DFT results

Task: estimate the r2SCAN+rVV10 result for tetragonal Ti₅Se₄(110)/fcc Cu(100), coincidence cell 4.
Answer: ideal work of separation 1.59 J m⁻², shortest distance across the interface 2.40 Å and work function of Ti₅Se₄ minus that of Cu -1.07 eV

Task: estimate the r2SCAN+rVV10 with HSE06 band edges result for hexagonal CaAgAs(0001) deposited on hexagonal MoTe₂(0001).
Answer: valence band offset Ev(CaAgAs) − Ev(MoTe₂) 1.27 eV

Q: What does r2SCAN+rVV10 give for tetragonal Ta₅Si₃(110)/orthorhombic Si₂CN₄(100)?
A: The shortest distance across the interface is 2.20 Å and the interface dipole potential step ΔV is -0.940 eV.

Task: estimate the DFT (r2SCAN) result for a Mo₂C contact on GaP(110).
Answer: interfacial energy per unit area (γ_int) 1.24 J m⁻²

Task: estimate the r2SCAN+rVV10 with HSE06 band edges result for cubic InAs(110) deposited on wurtz-stannite Cu₂MgSiS₄(010).
Answer: valence band offset Ev(InAs) − Ev(Cu₂MgSiS₄) 0.736 eV and conduction band offset Ec(InAs) − Ec(Cu₂MgSiS₄) -2.08 eV

Q: What does r2SCAN+rVV10 give for Cmce KO(111) on P63/mmc MoTe2(0001)?
A: The ideal work of separation is 0.297 J m⁻², the shortest distance across the interface is 3.50 Å and the interface dipole potential step ΔV is -2.09 eV.

Q: What does r2SCAN+rVV10 give for Pnnm FeP2(101) on P4mm BaTiO3(100)?
A: The ideal work of separation is 1.87 J m⁻², the shortest distance across the interface is 1.68 Å and the interface dipole potential step ΔV is 0.314 eV.

Q: What does r2SCAN+rVV10 give for tetragonal CdAs₂(100)/monoclinic Y₂SiO₅(111̄)?
A: The ideal work of separation is 0.724 J m⁻², the shortest distance across the interface is 2.20 Å and the interface dipole potential step ΔV is 1.03 eV.